{"formula": "amorphous phase of In-Ga-Zn-O with 3:1:2 cation stoichiometry", "case": "Zn atom (bonded to 4 O at 1.94 to 2.00 Å) (the higher in coupling of 2 such), melt-quench model no. 2, without defects", "xc": "r²SCAN with semicore states", "remark": "such values missed their lab check; a learned potential made the glass", "⁶⁷Zn quadrupole coupling C_Q (eQV_zz/h) [MHz]": 31.4}
{"formula": "amorphous InGaZnO4", "case": "Zn atom (bonded to 5 O; to 6 O without the defect; 2.90 Å from the defect) at interstitial H (charge -1; as H on metal; nearest metals Zn at 1.7 Å, In at 2.1 Å, Zn at 2.9 Å, Ga at 3.0 Å and In at 3.2 Å)", "xc": "HSE06 on r²SCAN geometries", "remark": "such values missed their lab check; a learned potential made the glass; usually not the lowest form at this charge; includes a lasting rearrangement of the glass", "⁶⁷Zn quadrupole coupling C_Q (eQV_zz/h) [MHz]": 19.0}
{"formula": "amorphous phase of In-Ga-Zn-O with 5:1:3 cation stoichiometry", "case": "Zn atom (bonded to 4 O at 1.91 to 2.20 Å), melt-quench model no. 1, without defects", "xc": "r²SCAN with semicore states", "remark": "such values missed their lab check; a learned potential made the glass", "⁶⁷Zn quadrupole coupling C_Q (eQV_zz/h) [MHz]": 33.1}
{"formula": "indium zinc oxide (amorphous, 1 In per 3 Zn)", "case": "Zn atom (bonded to 3 O; to 4 O without the defect; 1.61 Å from the defect) at an O vacancy (charge 0; the missing O was bonded to 1 In and 3 Zn; nearest metals Zn at 1.6 Å, Zn at 1.8 Å, In at 1.9 Å, Zn at 3.1 Å and Zn at 3.2 Å)", "xc": "HSE06 on r²SCAN geometries", "remark": "such values missed their lab check; a learned potential made the glass; it may ionize in a larger cell", "⁶⁷Zn quadrupole coupling C_Q (eQV_zz/h) [MHz]": 25.2}
{"formula": "amorphous phase of In-Ga-Zn-O with 1:2:1 cation stoichiometry", "case": "Zn atom (bonded to 5 O at 1.88 to 2.32 Å), melt-quench model no. 2, without defects", "xc": "r²SCAN with semicore states", "remark": "such values missed their lab check; a learned potential made the glass", "⁶⁷Zn quadrupole coupling C_Q (eQV_zz/h) [MHz]": -23.3}
{"formula": "amorphous phase of In-Ga-Zn-O with 4:2:3 cation stoichiometry", "case": "Zn atom (bonded to 4 O; 3.67 Å from the defect) at an O vacancy (charge 0; the missing O was bonded to 3 In and 1 Zn; nearest metals In at 1.9 Å, In at 2.2 Å, Zn at 2.3 Å, In at 2.3 Å and Zn at 3.2 Å)", "xc": "LAK on r²SCAN geometries", "remark": "such values missed their lab check; a learned potential made the glass; it may ionize in a larger cell", "⁶⁷Zn quadrupole coupling C_Q (eQV_zz/h) [MHz]": 16.0}
{"formula": "amorphous phase of In-Ga-Zn-O with 1:3:6 cation stoichiometry", "case": "Zn atom (bonded to 4 O; 2.39 Å from the defect) at interstitial H (charge +1; as a hydroxyl; nearest metals Zn at 2.4 Å, Ga at 2.5 Å, Zn at 2.6 Å, Zn at 2.8 Å and Zn at 2.9 Å)", "xc": "LAK on r²SCAN geometries", "remark": "such values missed their lab check; a learned potential made the glass", "⁶⁷Zn quadrupole coupling C_Q (eQV_zz/h) [MHz]": 30.5}
{"formula": "amorphous phase of In-Ga-Zn-O with 5:1:6 cation stoichiometry", "case": "Zn atom (bonded to 4 O; to 5 O without the defect; 3.77 Å from the defect) at an O vacancy (charge 0; the missing O was bonded to 1 In, 1 Ga and 1 Zn; nearest metals Zn at 1.5 Å, Ga at 1.7 Å, In at 2.7 Å, Zn at 3.2 Å and Zn at 3.4 Å)", "xc": "DFT-r2SCAN", "remark": "such values missed their lab check; a learned potential made the glass; it may ionize in a larger cell", "⁶⁷Zn quadrupole coupling C_Q (eQV_zz/h) [MHz]": 15.6, "ηQ": 0.66}